First-principles data

TiN(111) bearing a full monolayer of O on the next N sites, one third of them capped with H, vs. amorphous SiO2 at 4.1 OH/nm², initial uptake of HfI4 with no inhibitor, p_precursor = 10 Pa; transition-state theory on rev-vdW-DF2//r²SCAN+rVV10 (no better than guessing on published processes) (remark: this method missed its lab check on sticking probabilities; first steps on ideal surfaces, not a film's selectivity; one patch of a glass that a learned potential made; the reference surface relaxed to a lower form; the slab has a lower form; this approach missed its lab check on selectivity); log10 of the uptake rate on oxidised TiN over that on SiO2 (150 °C) 0.0; log10 of the uptake rate on oxidised TiN over that on SiO2 (250 °C) -0.3; log10 of the uptake rate on oxidised TiN over that on SiO2 (350 °C) -0.8